DFT results

formula & symmetry & system & theory & remark & result \\
\hline
zirconium trisulfide (ZrS$_3$) & - & point defect Cl$_{S}$ (3-fold site) in a sheet, 8.33% Cl substitution & r²SCAN & doubtful & net spin magnetization integrated over the cell 0.200 μ_B; largest local spin magnetic moment μ$_{spin}$ 0.105 μ_B \\
CoPtPdCu & P4mm, no. 99 & point defect Ni$_{Co}$, 1/8 substitution & GGA-PBEsol & doubtful & net spin magnetization integrated over the cell 19.08 μ_B \\